Crystal & Space group & System & Functional & Remark & ΔE_sub [eV] \\
\hline
AlMgRhZr & F-43m & Cd_Al center, 1/8 substitution & PBEsol+D3(BJ)-ATM & - & 1.2 \\
Bi2O9Si3 & P6_3/m & Hg_Bi center, 1/4 substitution & MACE-MPA-0 (machine-learned potential) & - & 4.3 \\
Au3Sn2Sb2 & C2/m & Pd substituting for Au (7-fold site), 1 in 12 & r2SCAN+SOC & doubtful: it includes the strain energy of another functional's geometry & -0.7 \\
As2NbSi2Zr & P4mm & Hf_Zr center, 1/4 substitution & PET-MAD-S 1.6 (machine-learned potential) & - & 0.2 \\
BaOSr2 & Fd-3m & La_Sr center, 1/16 substitution & r²SCAN & doubtful: the cells may be in different spin or electronic states, so their differences needn't come from the stated change & -1.3 \\
Al2Ni3Sr & P6/mmm & Zn_Al center, 1/12 substitution & r²SCAN & - & 0.6 \\
Ba2O9SrTi3 & Cm & Y_Ba center, 1/4 substitution & optB88-vdW & doubtful: it includes the strain energy of another functional's geometry & -0.1 \\
KNbO3 & Pm & La_Nb center, 1/6 substitution & r2SCAN+D3(BJ) & - & 4.4 \\
Ag2Sn & C2/m & As_Sn center, 1/12 substitution & r2SCAN+D3(BJ)-ATM & - & 0.2 \\
HfSTe & P2_1/m & Br_S center, 1/8 substitution & r2SCAN+D3(BJ)-ATM & - & 0.6 \\
Ba2Pd3Sb4Y & C222 & Li_Pd center (4-fold site), 1/9 substitution & r²SCAN & - & -0.3 \\
ordered Zr0.5Ti0.5Se2 & P2/m & Sb_Ti center, 1/4 substitution & rVV10 & - & 2.9 \\
Cl5NbRb2Se & I4mm & Mo_Nb center, 1/4 substitution & PBEsol & - & 2.2 \\
beta-B2Mo & - & Ni_Mo center, 1/8 substitution & HSE06 & - & 2.3 \\
As4Hf2Ni2Pt2Ti & Pm & Pd_Ni center (9-fold site), 1/6 substitution & r2SCAN+rVV10 & doubtful: it includes the strain energy of another functional's geometry & 0.2 \\
Al3As2P & Pm & Sb_P center (site 1 of 2), 1/8 substitution & PBEsol & - & 1.1 \\
ordered TiPtS0.5Se3.5 & P3m1 & Te_Se center (site 6 of 7), 1/21 substitution & r2SCAN+D3(BJ) & - & 0.7 \\
SiTa3 & P1 & Nb_Ta center (4-fold site), 1/24 substitution & PBEsol & doubtful: it relaxed to a cell whose proportions differ from the given one's by over 8% & 0.0 \\
ordered W0.8Mo0.2S2 & R3m & P_S center (site 5 of 10), 1/30 substitution & rVV10 & - & 1.7 \\
InMn2O6Ta & R3 & F_O center (site 1 of 2), 1/24 substitution & r2SCAN+rVV10 & doubtful: it includes the strain energy of another functional's geometry & 1.3 \\
Ti2Ru3Ga & P-3m1 & In substituting for Ga, 1 in 6 & r2SCAN+SOC & - & 1.1 \\
Al5CuTi6 & Cmmm & Mo_Ti center (next to 6 Al, 2 Cu and 4 Ti), 1/18 substitution & r²SCAN & - & 0.2 \\
La4O & R-3m & N substituting for O, 1 in 7 & MACE-MPA-0 (machine-learned potential) & - & 3.1 \\
half-Heusler TiPtGe & F-43m & Lu substituting for Pt, 1 in 8 & HSE06 & doubtful: it includes the strain energy of another functional's geometry & 2.1 \\